DFT results

HSE06+D3 gives HfSnSe2S in Pmn21 a calculated band gap of 1.13 eV.
r2SCAN gives PtZrC in F-43m, cubic a calculated band gap of 0.00 eV.